Calculated properties

r2SCAN on r2SCAN+rVV10 geometries gives a Cl atom (bonded to Mo; Cl-Mo 2.42 Å) of intact adsorbed MoO2Cl2 on clean (110)-oriented InP surface (surface concentration Γ = 0.68 nm⁻²) a net Bader charge of the chlorine atom in the ground state of -0.59 e. r2SCAN on HSE06 geometries gives the S-N pair (S_{O}–N_{O}) in wurtzite ZnO (charge 0, spin 1/2, about Cs symmetry, nucleus: O with 4 Zn at 1.97 to 1.99 Å, 3.13 Å from the atom with the most spin, mean of 2 alike) (remark: in a test radical the isotropic part was over 25% off the all-electron value) an isotropic part of the ¹⁷O hyperfine tensor of -9.94 MHz and a ¹⁷O anisotropic HFCC A_aniso (A∥ = A_iso + 2A_aniso) of -5.51 MHz. r2SCAN predicts that a Zn atom (bonded to 4 O; 3.29 Å from the defect) at interstitial H (charge +1; as a hydroxyl; nearest metals Zn at 2.4 Å, Zn at 2.4 Å, Zn at 2.5 Å, Zn at 2.5 Å and Zn at 2.7 Å) in amorphous GaZnO_x (Ga/Zn = 1/5) (remark: such values missed their lab check; a learned potential made the glass; the sign means little, as η is near 1) has a ⁶⁷Zn NMR quadrupolar coupling parameter C_Q of -24.6 MHz and a quadrupolar asymmetry of 0.92. HSE06 predicts that the Si-Ga pair (Si_{As}–Ga_{As}) in zinc blende GaAs (No. 216) (charge +1, spin 1, about Cs symmetry, nucleus: Si with 4 Ga at 2.36 to 2.45 Å, part of the defect, 4.05 Å from the atom with the most spin) (remark: the ground state is unsure; the isotropic part lacks core polarization) has a weakest principal silicon-29 hyperfine coupling of -0.34 MHz, a ²⁹Si hyperfine parameter A_2 (principal values ordered by magnitude) of -1.44 MHz and a ²⁹Si principal hyperfine coupling constant of largest magnitude of 1.55 MHz. r2SCAN predicts that O_i near a-Al2O3 on β-Ga2O3(-201) (0.7 Å into the β-Ga2O3 from interface 1, bonded to 1 Al + 1 Ga + 1 O at charge +1, bonded to 3 Al at charge -2) (remark: one site in one model; a metastable level in HSE06; the defect moves or rebonds away from this site; its depth differs with its charge; the same calculation in HSE06 missed its lab check) has an ε(0/-1) − E_VBM(β-Ga2O3) of 2.16 eV and an ε(-1/-2) − E_VBM(β-Ga2O3) of 2.12 eV. HSE06 predicts that wz-ZnS with a cation-site Ca concentration of 41.7% (zero pressure, one Zn28Ca20S48 SQS) (remark: not checked against measurements) has a cell length a of 4.201 Å and a unit-cell edge c of 6.204 Å. transition-state theory with Eckart tunneling on PW6B95-D3(BJ)//ωB97X-D3(BJ) gives the gas-phase protolysis Al(CH3)2Cl + (CH3)3CNH2 → Al((CH3)3CNH)(CH3)Cl + CH4 (remark: the same calculation in ωB97M-V missed its lab check on rates) a base-10 logarithm of the limiting high-pressure rate constant k_∞ in cm³ molecule⁻¹ s⁻¹ at 100 °C of -17.1, a base-10 logarithm of the limiting high-pressure rate constant k_∞ in cm³ molecule⁻¹ s⁻¹ at 200 °C of -16.8, a base-10 logarithm of the limiting high-pressure rate constant k_∞ in cm³ molecule⁻¹ s⁻¹ at 300 °C of -16.6 and a base-10 logarithm of the limiting high-pressure rate constant k_∞ in cm³ molecule⁻¹ s⁻¹ at 400 °C of -16.4. optB88-vdW//rev-vdW-DF2 gives the reaction Al(C2H5)3* → Al(C2H5)2* + C2H5* on Al-terminated θ-CuAl2(001) precovered with 1.1 hfac per nm² (1.83 nm² cell, hfac: hexafluoroacetylacetonate) (remark: the same calculation in rev-vdW-DF2 missed its lab check on clean surfaces' barriers; the surface itself rearranges; the clean surface's cell may differ in width) a transition-state energy relative to that on the clean surface, both referenced to the gas phase of -0.35 eV. LAK on r2SCAN geometries gives an O atom (bonded to 4 In; 3.03 Å from the defect) at interstitial H (charge +1; as a hydroxyl; nearest metals In at 2.6 Å, In at 2.6 Å, Zn at 2.7 Å, In at 2.8 Å and In at 3.3 Å) in amorphous In-Ga-Zn oxide (In:Ga:Zn = 10:1:1) (remark: such values missed their lab check; a learned potential made the glass) a ¹⁷O quadrupole coupling C_Q (eQV_zz/h) of 1.88 MHz. r2SCAN+rVV10 predicts that the etch step *In + *AsH2 + HF(g) → *In-F + AsH3(g) (HF turning AsH2 into AsH3; once the site has reacted with 2 HF) on (110) face of InAs with no preadsorbed species (1.57 nm² surface cell) has a dipole moment change Δμ_z per cell (z pointing out of the surface, after minus before the step, any volatile product removed) of -0.25 e Å. B2GP-PLYP-D3(BJ)//ωB97X-D3(BJ) gives the gas-phase dissociative ionization e⁻ + SeMe(OtBu) → Se(OtBu)⁺ + CH3 + 2 e⁻ (remark: not checked against measurements) a thermodynamic energy threshold E_thr at 0 K of 10.53 eV. PBE0-D3(BJ)/SMD//B3LYP-D4 predicts that Si(CH3)3(NHSiF3) + HF → Si(CH3)3(NH2) + SiF4 (in water) (in pure water, 1 M undissociated molecules, continuum solvation only) (remark: checked against only a few measurements; the continuum hydrates HF too weakly) has a change in Gibbs energy on reaction at 25 °C of -26.8 kJ mol⁻¹. harmonic transition-state theory on r2SCAN+rVV10//rev-vdW-DF2 predicts that the reaction NiCp(NO)* → Ni(Cp)* + NO* on Ni/Si-terminated NiSi(111) precovered with 7.8 Ni per nm² (surface cell area 1.16 nm²) (remark: the same calculation in rev-vdW-DF2 missed its lab check on clean surfaces' barriers; may be too fast, as any rise to the separated fragments isn't counted) has a log10(k_f/s⁻¹) at 200 °C of 7.0, a log10(k_f/s⁻¹) at 300 °C of 7.9, a log10(k_f/s⁻¹) at 400 °C of 8.6 and a log10 of the reaction probability per gas-surface collision at 300 °C of 0.0. r2SCAN+rVV10 predicts that a cluster of 4 Ni atoms on the clean rutile TiO2(110) surface (lowest-energy flat-lying configuration) (remark: depends on the slab's thickness) has a shortest Ni-Ni bond length in the cluster of 2.35 Å, a nearest-neighbour distance to surface O of 1.97 Å, a Σq_Bader over the cluster atoms of 1.46 e, a sum of the Hirshfeld spin moments of the cluster atoms of 3.2 μB and an E_adh, frozen free-cluster reference (positive = bound) of 6.03 eV. HISS predicts that interstitial O near the interface of amorphous ZrO2 on amorphous Al2O3 (2.6 Å into the amorphous Al2O3 from interface 2, bonded to 2 Al + 1 O at charge +2, bonded to 3 Al at charge -2) (remark: one site in one model; the same calculation in HSE06 missed its lab check) has a Hubbard U of the defect level, U_eff, with q = +1 as the middle charge state of -0.76 eV. PBEsol + Kubo-Greenwood gives amorphous Co50W50 (melt-quenched, begun with parallel moments, atoms at rest) (remark: this method missed its lab check on glasses; a learned potential made the glass) a ρ_res of the spin channel aligned with the starting moments alone of 250 μΩ cm and a residual resistivity of the spin channel antiparallel to the starting moments of 250 μΩ cm. LAK on r2SCAN geometries predicts that diamond:Ge (Fd-3m host, 3.12% Ge occupancy of the C sites, 5.5×10²¹ dopants per cm³) (periodic dopants in the neutral charge state, lattice vectors of the r2SCAN-relaxed undoped host, spin-orbit effects omitted) (remark: not checked against measurements) has a ΔE on doping of the lowest split VBM level of -2.004 eV, a Bloch spectral weight of the lowest level of the split VBM of 10 %, a valence band edge shift due to doping (second split component from the bottom) of 0.384 eV and a VBM spectral weight (second split component from the bottom) of 84 %. RPBE gives a single Cu adatom on Al(111) with Si in a quarter of its top layer (remark: the same calculation in r2SCAN+rVV10 missed its lab check on metal adatoms; the adatom is metastable, as it's lower once it enters or rearranges the surface; it's partly embedded in the top layer; the added element's arrangement is assumed) an adatom adsorption energy, E_ads = E(slab+atom) − E(slab) − E(atom) of -2.700 eV. RPBE gives an isolated Al adatom at the B-type step (triangular microfacet) on Pt(111) (remark: the same calculation in r2SCAN+rVV10 missed its lab check on metal adatoms; the program warned about an electronic state) an adsorption energy at the base of the step, with respect to an isolated atom (negative means binding) of -5.083 eV. transition-state theory on rev-vdW-DF2//r2SCAN+rVV10 gives the reaction SiH2Br2(g) → SiH2Br* + Br* (dissociative adsorption) at the two atoms of one dimer (bare Ge and bare Ge) on Ge(001)-(2×1):H surface, apart from the reacting sites (2.56 nm² surface cell) (remark: r2SCAN+rVV10 missed its lab check on barriers; a barrierless path may exist) a log₁₀ of the rate of crossing the barrier from the gas, per free site, in s⁻¹, at p = 1 Torr and T = 300 °C of 1.3, a log₁₀ of the rate of crossing the barrier from the gas, per free site, in s⁻¹, at p = 1 Torr and T = 400 °C of 1.2, a log₁₀ of the rate of crossing the barrier from the gas, per free site, in s⁻¹, at p = 1 Torr and T = 500 °C of 1.2, a log10 of the surface reaction rate constant in s⁻¹, starting from the adsorbed state, at 300 °C of 9.6, a log10 of the surface reaction rate constant in s⁻¹, starting from the adsorbed state, at 400 °C of 9.9 and a log10 of the surface reaction rate constant in s⁻¹, starting from the adsorbed state, at 500 °C of 10.1. DD-PBE0 on HSE06 geometries predicts that the vacancy-Y pair (V_{O}–Y_{La}) in hexagonal La2O3 (charge -1, spin 1/2, on the O site with 6 La at a mean 2.73 Å, about C1 symmetry, nucleus: O with 1 Y at 2.29 Å and 3 La at 2.31 to 2.35 Å, 4.56 Å from the atom with the most spin) (remark: this charge is never the stable one; the defect's images may have set the spin's place) has an isotropic part of the ¹⁷O hyperfine tensor of -2.31 MHz, a ¹⁷O anisotropic HFCC A_aniso (A∥ = A_iso + 2A_aniso) of -3.56 MHz, a ¹⁷O NQCC of 0.91 MHz and a site spin magnetisation (Voronoi-cell integration) of 0.064 electrons. r2SCAN gives the Zn-In pair (Zn_{Si}–In_{Si}) in diamond cubic Si (No. 227) (net spin moment: 1 μB for charge 0, 0 μB for charge -1) (remark: depends on the cell's size; this method missed its lab check) a (−1/0) level relative to the valence band maximum of 0.17 eV and a (−1/0) level's depth below the conduction band minimum of 0.60 eV. ωB97X-D3(BJ) gives gaseous Nb(iPr)F4⁻ (doublet, anion of: tetrafluoro(isopropyl)niobium) a Nb–C distance (center to ligand) of 2.174 Å, a shortest Nb–F bond length (central atom to ligand) of 1.906 Å, a longest Nb–F distance from the central atom to a ligand of 1.998 Å, a C-Nb-F bond angle (min.) of 89 deg, a largest ∠C–Nb–F of 111 deg and a smallest F–Nb–F bond angle of 89 deg. DD-PBE0 on HSE06 geometries predicts that a W-on-Ga substitution (W_{Ga}) in monoclinic InGaZnO4 (No. 10) (Ga and Zn ordered in rows, charge +2, spin 1/2, about Cs symmetry, nucleus: Zn with 4 O at 1.92 to 2.06 Å, 3.3 Å from the atom with the most spin, mean of 2 alike) (remark: sensitive to the k-mesh; the isotropic part lacks core polarization) has an isotropic hyperfine coupling constant of ⁶⁷Zn of 1.31 MHz and a ⁶⁷Zn dipolar hyperfine coupling T (A∥ = a_iso + 2T) of 0.11 MHz. r2SCAN with half a core hole predicts that an O atom (neighbours Ga at 1.88 Å (which has 4 O), Zn at 2.06 Å (4 O), Zn at 2.09 Å (4 O), In at 2.17 Å (5 O); 2.38 Å from the defect) at an O vacancy (charge +2; the missing O was bonded to 1 Ga and 3 Zn; nearest metals Zn at 2.2 Å, Ga at 2.3 Å, Zn at 2.5 Å, Zn at 2.6 Å and Ga at 3.1 Å) in amorphous oxide with a metal composition of In:Ga:Zn = 1:3:6 (broadening width 1 eV, energies corrected to reproduce the experimental peak in ZnO) (remark: such values missed their lab check; a learned potential made the glass; includes a lasting rearrangement of the glass) has an oxygen K-edge XAS onset (0.25 Mb cross-section threshold) of 532.17 eV, a center of gravity of the O K-edge absorption from 528 to 548 eV of 538.80 eV, a 1st peak energy in O K-XANES (of 4 peaks) of 534.1 eV, an O K-edge XAS peak position (peak 2 of 4) of 537.3 eV, a hν at O K-edge XAS peak 3 of 4 of 539.1 eV and an O K-edge NEXAFS peak position (4th of 4) of 545.6 eV. r2SCAN predicts that Al on Hf's site next to Nb on Hf's site in monoclinic HfO2 (P21/c) (in its lowest form at each charge) (remark: the pair may not be bound; the supercell may bias an open shell's anisotropy; not checked against measurements) has a dE_f/dε_∥ ((001) biaxial strain, tension positive, charge state -2, E_F = E_VBM) of 99 meV/% and a strain sensitivity of the charged-state formation energy at the VBM, q = -2, uniaxial tensile stress along [100], signed per unit tensile strain of -87 meV/%. r2SCAN ΔSCF on r2SCAN+rVV10 geometries predicts that a surface Ga atom (bonded to 3 As, and to O of the adsorbate; 0.6 Å below the adsorbate-free surface's top heavy atom) beside intact adsorbed H2O2 on bare In0.5Ga0.5As(110) (coverage 0.69 per nm²) (remark: its lab check passed, but had no case like this; the alloy is an ordered stand-in; its calibration, in a metal, may not carry over; at best metastable, as a reacted form is lower) has a Ga 2p3/2 BE (vs. E_vac of the adsorbate-free surface, one-point calibration to experiment) of 1121.94 eV. r2SCAN gives a Ge vacancy near the interface of SiO2 on Ge(001) (7.7 Å into the Ge from interface 1, at a site bonded to 4 Ge, Fermi level at the VBM of Ge, against Ge) (remark: one site in one model; not checked against measurements) a ΔH_f (q = -4) of 4.10 eV. DD-PBE0 on r2SCAN geometries gives an added tungsten atom in amorphous SiOₓ at x = 1.5 (most stable site in each amorphous cell, cell-averaged) (remark: not checked against measurements; the glass is a bond-switching model; charge or spin leaves the guest in some cells) a (+2/+3) level relative to the valence band maximum of 0.13 eV. LAK on r2SCAN geometries predicts that P-4m2 GaAlAs2 doped with 1.4×10²¹ cm⁻³ Cd (12.5% of the Ga sites) (periodically doped ordered alloy, neutral impurities, r2SCAN cell parameters from before doping, excluding SOC) (remark: the same calculation in HSE06 missed its lab check) has a calculated energy gap change due to doping, between the band edges of host character of -0.004 eV. LC-ωPBE-D3(BJ)/SMD//B3LYP-D4 predicts that the aqueous cleavage of the Al-N bond of Al(OH)2(H2O)-NHAl(OH)2(H2O) (a cluster model of AlN) by water (helped by NH3) (3 further explicit waters, etchant at 1 mol/L, hydrolysis) (remark: this method missed its lab check; the metal has fewer neighbors than in many solids, so may react far more easily than its film; the metal may hold too few waters; ωB97M-V's barriers on metals are below measured ones; forms with a further bridge, which can be much lower, were left out) has a log10 of the per-bond transition state theory rate in s⁻¹ at 25 °C in 1 M etchant of 3.7. ωB97X-D3(BJ) gives the complex of HfH4 with SiH3F formed when HfH3F and SiH4 exchange ligands in the gas phase (spin singlet) a d(Si–F) for the bond formed by the reaction of 1.62 Å and a silicon-fluorine bond order from Mayer analysis for the bond that the reaction forms of 1.08.